DFT results

Task: estimate the Boltzmann equation in r2SCAN result for monoclinic SrRuO4 [P2/c, no. 13].
Answer: mean relative spectral width of the phonon modes at 300 K from Boltzmann transport theory at the r²SCAN level 8.06 %

Task: estimate the r2SCAN result for Sc3MoN4 [P-1].
Answer: shear modulus of elasticity 174 GPa and Young's modulus 419 GPa

Task: estimate the r2SCAN+U result for orthorhombic NaMnAsO4 [Pnma, no. 62].
Answer: shear modulus of elasticity 39 GPa and Young's modulus 101 GPa

Task: estimate the linear response in r2SCAN result for MnP-type PdGe [Pnma].
Answer: dimensionless e-ph coupling constant 0.32

Q: What does r2SCAN+rVV10 give for orthorhombic NaSn3Te4 [Cmmm, no. 65]?
A: The net spin moment is 0.00 μB per atom.

Task: estimate the r2SCAN result for stannite Cu2ZnSiS4 [I-42m].
Answer: computed minimum direct energy gap 1.65 eV
Experiment gives Cu2ZnSiS4 (wurtz-stannite, Pmn21) a smallest direct gap of 3.32 eV (300 K).

Task: estimate the r2SCAN result for the (110) surface of cubic FeCo10B3 [Fm-3m, no. 225].
Answer: E_surf 2.58 J/m²

Q: What does r2SCAN+rVV10 give for AgPS3 [C2/m]?
A: The ρ is 3.72 g/cm3, the E_hull (compound itself excluded from the hull) is -1 meV atom⁻¹ and the cohesion energy is 3.43 eV/atom.

Q: What does r2SCAN give for tetragonal LiPd6Te [I4/mmm, no. 139]?
A: The minimum over directions of the r2SCAN phonon-limited resistivity ρ at 300 K is 10.74 μΩ cm.

Task: estimate the anisotropic Eliashberg theory in r2SCAN result for trigonal Dy3P2Se [P-3m1, no. 164].
Answer: Tc within anisotropic Migdal-Eliashberg theory at the r2SCAN level 0.0 K

Q: What does HSE06 give for orthorhombic titanium orthosilicate [Cmmm, no. 65]?
A: The BTE-calculated a-axis lattice thermal conductivity κL at T = 300 K at the HSE06 level is 23.05 W/m·K, the HSE06 phonon thermal conductivity in the b direction at 300 K from Boltzmann transport theory is 19.44 W/m·K, the κL,c (300 K, BTE, HSE06) is 35.65 W/m·K, the phonon mean free path at 50% cumulative lattice thermal conductivity at 300 K (BTE, HSE06) is 31.8 nm, the isotropic average of κl at 300 K in the absence of isotopic disorder (HSE06 Boltzmann transport calculation) is 26.27 W/m·K and the HSE06-BTE ratio of four-phonon to total scattering for heat-conducting modes at T = 300 K is 6.0 %.

Q: What does r2SCAN give for RbSmS2 [R-3m]?
A: The shear modulus of elasticity is 27 GPa and the Young's modulus is 68 GPa.

Task: estimate the r2SCAN result for Mn2Rh [I4/mmm].
Answer: largest atom-resolved magnetic moment 3.80 μ_B, net magnetization 0.00 T, Fermi-level spin polarization magnitude 0.00 % and E(lowest non-FM order) − E(FM) -275 meV per magnetic atom

Q: What does PBEsol give for orthorhombic Sc5Ni2Al3 [Cmcm, no. 63]?
A: The intrinsic resistivity at 300 K is 91.5 μΩ cm.

Task: estimate the anisotropic Eliashberg theory in r2SCAN result for orthorhombic Sc5Ga2O2 [Imma, no. 74].
Answer: anisotropic Eliashberg Tc (r2SCAN, with any spin-orbit correction) 0.3 K

Q: What does HSE06 give for tetragonal PbCu2FeSe4 [I-42m, no. 121]?
A: The computed band gap is 0.00 eV.